clean (0001) facet of Ru, H2 adsorbed on a full inhibitor layer of benzaldehyde (bound by benzaldehyde → C7H5O* + ½ H2; 2.5 per nm²), 1.57 nm² cell
functional: r2SCAN+rVV10
remark: includes a rearrangement of the surface
shortest distance from the molecule's H to the surface's Ru: 1.75 Å
elongation of the molecule's most stretched H-H bond on adsorption: 15 %
net Bader charge of the adsorbed molecule: 0.00 e